Calculated properties

Task: estimate the transition-state theory on r2SCAN+rVV10 (no better than guessing on published processes) result for the initial uptake of tetrakis(dimethylamido)hafnium after the inhibitor butanal (100 Pa; a full layer wherever it stays) on bare W(110) against amorphous Si3N4 having 4.3 NH2 and 4.3 NH sites per nm² (precursor at 10 Pa) (remark: this method missed its lab check on sticking probabilities; first steps on ideal surfaces, not a film's selectivity; one patch of a glass that a learned potential made; the slab has a lower form; this approach missed its lab check on selectivity; uptake on W(110) may be too high).
Answer: log10 of the ratio of the uptake rate on W(110) to that on Si3N4 at 150 °C -17.0, log10 of the ratio of the uptake rate on W(110) to that on Si3N4 at 250 °C -14.1 and log10 of the ratio of the uptake rate on W(110) to that on Si3N4 at 350 °C -12.0